First-principles data

We ran WC on a neutral missing arsenic atom (VAs) (next to 4 In) in In2AlAs3 (space group I-4m2) (30-atom supercell) (remark: doubtful: the moment doesn't fit the electron count, so bands are partly filled on this k-mesh) and found that its total magnetic moment per cell is 0.743 μ_B and its largest on-site spin moment is 0.080 μ_B.
We ran DFT (PBEsol) on a neutral F vacancy (6-fold site) in Li6MgF8 (space group Fm-3m) (30-atom cell) and found that its total magnetic moment per cell is 1 μ_B and its largest on-site spin moment is 0.017 μ_B.
When gold incorporated on the copper sublattice (AuCu) in YCu2Er (space group Fm-3m) (1 out of 16) is calculated with DFT (PBEsol) (remark: doubtful), the total magnetic moment per cell is 20.77 μ_B.
We ran BLYP on neutral antisite magnesium on the silicon sublattice (MgSi) (site 2 of 2) in ordered MgSn0.25Ge0.25Si0.5N2 (space group P1) (32-atom supercell) and found that its total magnetic moment per cell is 1.999 μ_B and its largest on-site spin moment is 0.253 μ_B.
We ran DFT (PBE) on a neutral Mg-on-W antisite (4-fold site) in CdMgW2O8 (space group P2) (24-atom cell) and found that its total magnetic moment per cell is 4 μ_B.
We ran mBJ on In substituting for Si (site 1 of 2) in SnGe2Si3N8 (space group C2) (1 in 6) and found that its total magnetic moment per cell is 1 μ_B and its largest on-site spin moment is 0.498 μ_B.
When P substituting for O (site 2 of 3) in thortveitite-type Mg2As2O7 (space group C2/m) (14.3% P) is calculated with DFT (PBE), the total magnetic moment per cell is 1.096 μ_B and the largest on-site spin moment is 0.415 μ_B.
We ran r2SCAN meta-GGA on lead incorporated on the gallium sublattice (PbGa) in CdInGaSe4 (space group I-4) (1 out of 5) (remark: doubtful) and found that its total magnetic moment per cell is 0.995 μ_B.
We ran DFT (PBE) on nitrogen incorporated on the oxygen sublattice (NO) in rutile HfO2 (space group P4_2/mnm) (1 out of 16) and found that its total magnetic moment per cell is 1 μ_B and its largest on-site spin moment is 0.601 μ_B.
We ran r2SCAN meta-GGA on copper incorporated on the nickel sublattice (CuNi) in Na2NiO2 (space group C2/m) (1 out of 7) and found that its total magnetic moment per cell is 1 μ_B and its largest on-site spin moment is 0.616 μ_B.
When a neutral missing silicon atom (VSi) (site 1 of 2) in GeSi2N4 (space group Cc) (28-atom supercell) is calculated with DFT (PBE), the total magnetic moment per cell is 4 μ_B and the largest on-site spin moment is 0.467 μ_B.
When a neutral fluorine interstitial (F_i) in InAl2N3 (space group P3m1) (36-atom supercell) is calculated with DFT (PBEsol) (remark: doubtful), the total magnetic moment per cell is 0.253 μ_B and the largest on-site spin moment is 0.064 μ_B.
When a neutral missing magnesium atom (VMg) (site 1 of 2) in MgZn2S3 (space group P3m1) (36-atom supercell) is calculated with DFT (PBEsol) (remark: doubtful: the moment doesn't fit the electron count, so bands are partly filled on this k-mesh), the total magnetic moment per cell is 1.251 μ_B and the largest on-site spin moment is 0.183 μ_B.
We ran DFT (PBE) on bismuth incorporated on the titanium sublattice (BiTi) in rutile TiO2 (1 out of 8) (remark: doubtful) and found that its total magnetic moment per cell is 0.498 μ_B and its largest on-site spin moment is 0.125 μ_B.
When antimony incorporated on the germanium sublattice (SbGe) in ordered Ge1.5Si1.5N4 (space group P-6) (1 out of 6) is calculated with DFT (PBEsol) (remark: doubtful), the total magnetic moment per cell is 0.500 μ_B and the largest on-site spin moment is 0.090 μ_B.
We ran HSE06 hybrid DFT on germanium incorporated on the phosphorus sublattice (GeP) in Al4P3N (space group P-43m) (1 out of 12) (remark: doubtful) and found that its total magnetic moment per cell is 0.999 μ_B.
We ran DFT (PBE) on germanium incorporated on the gallium sublattice (GeGa) in GaAlO3 (space group R32) (25% Ge-doped) (remark: doubtful: the moment doesn't fit the electron count, so bands are partly filled on this k-mesh) and found that its total magnetic moment per cell is 0.671 μ_B and its largest on-site spin moment is 0.183 μ_B.
When a neutral missing indium atom (VIn) (site 1 of 6) in In6PAs5 (space group P3m1) (36-atom supercell) is calculated with DFT-LDA, the total magnetic moment per cell is 0.923 μ_B and the largest on-site spin moment is 0.227 μ_B.
When boron incorporated on the carbon sublattice (BC) in BaCO3 (space group C2/m) (25% B-doped) is calculated with PBE+D3(BJ) (remark: doubtful), the total magnetic moment per cell is 0.999 μ_B and the largest on-site spin moment is 0.184 μ_B.
When a neutral missing gallium atom (VGa) (site 2 of 3) in ordered In0.4Ga0.6Sb (space group P1) (30-atom supercell) is calculated with HSE03 (remark: doubtful), the total magnetic moment per cell is 0.003 μ_B and the largest on-site spin moment is 0.000 μ_B.
We ran HSE06 hybrid DFT on gallium incorporated on the lead sublattice (GaPb) in rock-salt PbS (1 out of 16) (remark: doubtful) and found that its total magnetic moment per cell is 0.500 μ_B and its largest on-site spin moment is 0.142 μ_B.
When a neutral copper interstitial (Cu_i) in LiCl (space group R-3m) (biaxially strained by +1% in the (111) plane, cell of 32 atoms) is calculated with MS2, the total magnetic moment per cell is 1 μ_B and the largest on-site spin moment is 0.187 μ_B.
When antimony incorporated on the sulfur sublattice (SbS) (next to 2 Sn and 1 Zr) in ZrSn3S8 (space group R-3m) (3.12% Sb-doped) is calculated with DFT (PBEsol) (remark: doubtful), the total magnetic moment per cell is 0.496 μ_B and the largest on-site spin moment is 0.130 μ_B.
We ran DFT (PBEsol) on silicon incorporated on the phosphorus sublattice (SiP) (site 2 of 4) in B2Al3P4As (space group R3m) (1 out of 16) (remark: doubtful: the moment doesn't fit the electron count, so bands are partly filled on this k-mesh) and found that its total magnetic moment per cell is 0.555 μ_B and its largest on-site spin moment is 0.033 μ_B.